[DFT (r2SCAN)] Ge1 O4 Ti1 (I-4m2, #119) (remark: without LO-TO splitting): highest zone-center phonon frequency = 762 cm-1
[hybrid DFT (HSE06)] Na1 P1 Zn1 (P63/mmc, #194): volume = 20.3 Å³/atom
[DFT (r2SCAN)] MnBe2 (Fd-3m): volume = 9.3 Å³/atom
[r2SCAN+rVV10] Hf1 Si1 Te4 (Cmc21, #36): net magnetic moment = 0.00 μB/atom